- RhCoPt2 [R-3m]: r2SCAN (remark: doubtful) ΔH_f -0.04 eV per atom
- Ba2SrWO6 [C2/m]: r²SCAN+D3(BJ)-ATM ΔH_f -3.04 eV per atom
- NiCuAl2 [Fm-3m]: PBEsol ΔH_f -0.46 eV per atom
- Zr2VCo3 [P63/mmc]: PBEsol ΔH_f -0.36 eV per atom
- Y2Sc4Al3InN10 [C2/m]: r2SCAN ΔH_f -1.59 eV per atom
- Y3Ag2Si4 [C2/m]: r2SCAN ΔH_f -0.66 eV per atom
- RuRh2Pd [R-3m]: r2SCAN ΔH_f 0.02 eV per atom
- YSc3In4N8 [R3m]: r2SCAN ΔH_f -1.01 eV per atom
- NbW2S3Te3 [Cm]: vdW-DF (remark: doubtful: it includes the strain energy of another functional's geometry) ΔH_f -0.56 eV per atom
- LaZnRhGe2 [I-4m2]: r2SCAN ΔH_f -0.73 eV per atom
- TiPdGe [P63mc]: r2SCAN ΔH_f -0.67 eV per atom
- TiAuAl [I4mm]: PET-MAD-S 1.6 (machine-learned potential) ΔH_f -0.42 eV per atom